First-principles data

We ran hybrid DFT (HSE06) on a Bi–P defect pair (Bi_Si–P_Si) in diamond cubic silicon (Fd-3m) and found that its binding energy (positive if they attract) (Bi_Si(+1) + P_Si(+1) → Bi_Si–P_Si(+2)) is -0.48 eV, its binding energy (positive if they attract) (Bi_Si(0) + P_Si(+1) → Bi_Si–P_Si(+1)) is 0.04 eV and its binding energy (positive if they attract) (Bi_Si(0) + P_Si(+1) + e⁻ → Bi_Si–P_Si(0)) is 0.55 eV.

When a Zr–H defect pair (Zr_La–H_i) in A-lanthanum oxide is calculated with hybrid DFT (HSE06), the binding energy (positive if they attract) (Zr_La(+1) + H_i(+1) → Zr_La–H_i(+2)) is 0.43 eV, the binding energy (positive if they attract) (Zr_La(+1) + H_i(-1) → Zr_La–H_i(0)) is 0.40 eV and the binding energy (positive if they attract) (Zr_La(-1) + H_i(-1) → Zr_La–H_i(-2)) is 0.20 eV.

We ran DFT (r2SCAN) on an O–O defect pair (O_N–O_N) in β-silicon nitride (remark: the host may rearrange around O_N(-1)) and found that its binding energy (positive if they attract) (O_N(-1) + O_N(+1) → O_N–O_N(0)) is 1.18 eV.

We ran hybrid DFT (HSE06) on B on C's site next to Mg on C's site in C (Fd-3m) and found that its binding energy (positive if they attract) (Fermi level at the valence band's top) is 3.03 eV, its binding energy (positive if they attract) (Fermi level at mid-gap) is 0.38 eV, its binding energy (positive if they attract) (Fermi level at the conduction band's bottom) is -3.45 eV and its binding energy (positive if they attract) (between neutral defects) is 3.03 eV.

We ran DFT (r2SCAN) on a Sn–F defect pair (Sn_Hf–F_i) in monoclinic hafnium oxide (P21/c) (remark: Sn_Hf–F_i can rearrange into a lower defect; the host may rearrange around F_i(0); F_i can rearrange into a lower defect) and found that its binding energy (positive if they attract) (Sn_Hf(0) + F_i(0) → Sn_Hf–F_i(0)) is 0.01 eV.

When B on Ga's site next to Mn on Ga's site in wurtzite GaN (P63mc) is calculated with DFT (r2SCAN), the binding energy (positive if they attract) (B_Ga(0) + Mn_Ga(+2) → B_Ga–Mn_Ga(+2)) is 0.37 eV, the binding energy (positive if they attract) (B_Ga(0) + Mn_Ga(+1) → B_Ga–Mn_Ga(+1)) is 0.20 eV, the binding energy (positive if they attract) (B_Ga(0) + Mn_Ga(0) → B_Ga–Mn_Ga(0)) is 0.21 eV and the binding energy (positive if they attract) (B_Ga(0) + Mn_Ga(-1) → B_Ga–Mn_Ga(-1)) is 0.16 eV.

When a Hf–Mg defect pair (Hf_Al–Mg_Al) in wurtzite aluminum nitride (P63mc) is calculated with PBE0, the binding energy (positive if they attract) (Hf_Al(+1) + Mg_Al(0) → Hf_Al–Mg_Al(+1)) is 0.17 eV, the binding energy (positive if they attract) (Hf_Al(+1) + Mg_Al(-1) → Hf_Al–Mg_Al(0)) is 0.62 eV and the binding energy (positive if they attract) (Hf_Al(0) + Mg_Al(-1) → Hf_Al–Mg_Al(-1)) is 0.18 eV.

We ran PBE0 on a Ge–Hf defect pair (Ge_Y–Hf_Y) in cubic yttrium oxide (remark: some electrons of Ge_Y(-2) may be the host's own) and found that its binding energy (positive if they attract) (Ge_Y(-2) + Hf_Y(+1) → Ge_Y–Hf_Y(-1)) is 0.94 eV and its binding energy (positive if they attract) (Ge_Y(-2) + Hf_Y(0) → Ge_Y–Hf_Y(-2)) is 1.04 eV.

When Ca on Zr's site next to Cl on O's site in monoclinic ZrO2 (P21/c) is calculated with PBE0, the binding energy (positive if they attract) (Ca_Zr(-2) + Cl_O(+1) → Ca_Zr–Cl_O(-1)) is 0.95 eV and the binding energy (positive if they attract) (Ca_Zr(-2) + Cl_O(0) → Ca_Zr–Cl_O(-2)) is 0.76 eV.

We ran hybrid DFT (HSE06) on a Ga–Li defect pair (Ga_Mg–Li_Mg) in B1 magnesium oxide and found that its binding energy (positive if they attract) (Fermi level at the valence band's top) is 0.10 eV, its binding energy (positive if they attract) (Fermi level at mid-gap) is 0.46 eV, its binding energy (positive if they attract) (Fermi level at the conduction band's bottom) is -0.37 eV and its binding energy (positive if they attract) (between neutral defects) is 6.00 eV.

We ran DFT (r2SCAN) on a Ta–vacancy defect pair (Ta_W–V_S) in 2H-tungsten disulfide (P63/mmc) and found that its binding energy (positive if they attract) (Ta_W(-1) + v_S(0) → Ta_W–v_S(-1)) is 0.05 eV.

When a Mg–vacancy defect pair (Mg_Al–V_Al) in α-alumina (R-3c) is calculated with hybrid DFT (HSE06) (remark: Mg_Al–v_Al(-4) may not be converged; Mg_Al–v_Al can rearrange into a lower defect; v_Al can rearrange into a lower defect), the binding energy (positive if they attract) (Mg_Al(-1) + v_Al(-3) → Mg_Al–v_Al(-4)) is -1.12 eV.

When a N–H defect pair (N_O–H_i) in α-quartz germanium dioxide (P3121) is calculated with DFT (r2SCAN), the binding energy (positive if they attract) (N_O(+1) + H_i(+1) → N_O–H_i(+2)) is -0.78 eV, the binding energy (positive if they attract) (N_O(0) + H_i(+1) → N_O–H_i(+1)) is 0.72 eV and the binding energy (positive if they attract) (N_O(-1) + H_i(+1) → N_O–H_i(0)) is 2.72 eV.

We ran PBE0 on a Cu–N defect pair (Cu_Zn–N_O) in wurtzite zinc oxide and found that its binding energy (positive if they attract) (Cu_Zn(0) + N_O(+2) → Cu_Zn–N_O(+2)) is 1.26 eV, its binding energy (positive if they attract) (Cu_Zn(0) + N_O(0) → Cu_Zn–N_O(0)) is 0.42 eV and its binding energy (positive if they attract) (Cu_Zn(0) + N_O(-1) → Cu_Zn–N_O(-1)) is 0.30 eV.

We ran hybrid DFT (HSE06) on As on Si's site next to Ti on Si's site in 4H-SiC (P63mc) and found that its binding energy (positive if they attract) (Fermi level at the valence band's top) is -0.03 eV, its binding energy (positive if they attract) (Fermi level at mid-gap) is -0.03 eV, its binding energy (positive if they attract) (Fermi level at the conduction band's bottom) is 0.50 eV and its binding energy (positive if they attract) (between neutral defects) is 0.62 eV.

When B on Si's site next to Sn on Si's site in α-quartz SiO2 (P3221) is calculated with PBE0, the binding energy (positive if they attract) (B_Si(0) + Sn_Si(0) → B_Si–Sn_Si(0)) is 0.36 eV.

We ran PBE0 on Al on Hf's site next to W on Hf's site in HfZrO4 (Pc) (an ordered alloy) (remark: some electrons of Al_Hf–W_Hf(-4) may be the host's own; Al_Hf–W_Hf(-4) may not be converged; some electrons of W_Hf(-3) may be the host's own) and found that its binding energy (positive if they attract) (Al_Hf(-1) + W_Hf(-3) → Al_Hf–W_Hf(-4)) is -0.18 eV.

When a Cl–vacancy defect pair (Cl_Te–V_Te) in sphalerite-type cadmium telluride is calculated with hybrid DFT (HSE06) (remark: the host may rearrange around Cl_Te–v_Te(+1)), the binding energy (positive if they attract) (Cl_Te(+1) + v_Te(0) → Cl_Te–v_Te(+1)) is 0.36 eV.

When an Al–vacancy defect pair (Al_Ga–V_In) in monoclinic IGZO (P2/m) (an ordered alloy) is calculated with PBE0 (remark: the host may rearrange around Al_Ga–v_In(0); Al_Ga–v_In can rearrange into a lower defect; the host may rearrange around v_In(0)), the binding energy (positive if they attract) (Al_Ga(0) + v_In(0) → Al_Ga–v_In(0)) is 0.05 eV.

When a Li–vacancy defect pair (Li_Zn–V_Se) in cubic zinc selenide is calculated with DFT (r2SCAN), the binding energy (positive if they attract) (Li_Zn(-1) + v_Se(+2) → Li_Zn–v_Se(+1)) is 0.97 eV and the binding energy (positive if they attract) (Li_Zn(-1) + v_Se(0) → Li_Zn–v_Se(-1)) is 0.46 eV.

When a C–H defect pair (C_Ge–H_i) in diamond-cubic germanium is calculated with DFT (r2SCAN), the binding energy (positive if they attract) (C_Ge(0) + H_i(-1) → C_Ge–H_i(-1)) is 1.31 eV.

When a Si–Te defect pair (Si_Al–Te_As) in zinc-blende aluminum arsenide is calculated with hybrid DFT (HSE06), the binding energy (positive if they attract) (Si_Al(+1) + Te_As(+1) → Si_Al–Te_As(+2)) is -0.57 eV and the binding energy (positive if they attract) (Si_Al(+1) + Te_As(+1) + 2 e⁻ → Si_Al–Te_As(0)) is 1.02 eV.

We ran DFT (r2SCAN) on an In–H defect pair (In_Ga–H_i) in cubic gallium arsenide and found that its binding energy (positive if they attract) (In_Ga(0) + H_i(+1) → In_Ga–H_i(+1)) is -0.03 eV and its binding energy (positive if they attract) (In_Ga(0) + H_i(-1) → In_Ga–H_i(-1)) is 0.04 eV.

When a N–vacancy defect pair (N_O–V_O) in rutile tin dioxide (P42/mnm) is calculated with PBE0 (remark: N_O–v_O(+6) may not be converged; the host may rearrange around N_O–v_O(+6); N_O(+4) may not be converged; the host may rearrange around N_O(+4)), the binding energy (positive if they attract) (N_O(+4) + v_O(+2) → N_O–v_O(+6)) is -1.95 eV.

We ran DFT (r2SCAN) on a F–vacancy defect pair (F_S–V_S) in 2H-molybdenum disulfide and found that its binding energy (positive if they attract) (F_S(0) + v_S(0) → F_S–v_S(0)) is 0.31 eV and its binding energy (positive if they attract) (F_S(0) + v_S(-1) → F_S–v_S(-1)) is 0.19 eV.

We ran PBE0 on a S–Ga defect pair (S_O–Ga_i) in monoclinic gallium oxide and found that its binding energy (positive if they attract) (S_O(0) + Ga_i(+1) → S_O–Ga_i(+1)) is 0.23 eV.

When Al on Zn's site next to a vacancy of S in zinc-blende ZnS (F-43m) is calculated with hybrid DFT (HSE06), the binding energy (positive if they attract) (Fermi level at the valence band's top) is -1.57 eV, the binding energy (positive if they attract) (Fermi level at mid-gap) is -0.28 eV, the binding energy (positive if they attract) (Fermi level at the conduction band's bottom) is 0.91 eV and the binding energy (positive if they attract) (between neutral defects) is 0.49 eV.

When Ga on In's site next to interstitial F in bixbyite In2O3 (Ia-3) is calculated with hybrid DFT (HSE06) (remark: Ga_In–F_i(+2) can rearrange into a lower defect; Ga_In–F_i can rearrange into a lower defect; F_i(+1) can rearrange into a lower defect; F_i can rearrange into a lower defect), the binding energy (positive if they attract) (Fermi level at the host's own trapped hole's level) is 0.38 eV.

We ran PBE0 on a F–H defect pair (F_O–H_i) in sinoite (disilicon dinitride oxide) and found that its binding energy (positive if they attract) (F_O(+1) + H_i(+1) → F_O–H_i(+2)) is -0.92 eV and its binding energy (positive if they attract) (F_O(-1) + H_i(-1) → F_O–H_i(-2)) is 0.19 eV.

We ran hybrid DFT (HSE06) on a P–vacancy defect pair (P_Si–V_Hf) in tetragonal hafnium silicate (I41/amd) (remark: the host may rearrange around P_Si–v_Hf(+1); P_Si–v_Hf can rearrange into a lower defect) and found that its binding energy (positive if they attract) (P_Si(+1) + v_Hf(0) → P_Si–v_Hf(+1)) is 0.56 eV.

We ran hybrid DFT (HSE06) on P on Si's site next to a vacancy of Ge in zinc-blende SiGe (F-43m) (an ordered alloy) (remark: P_Si–v_Ge(-1) can rearrange into a lower defect; P_Si(+1) can rearrange into a lower defect; v_Ge(-1) can rearrange into a lower defect) and found that its binding energy (positive if they attract) (Fermi level at mid-gap) is 1.32 eV.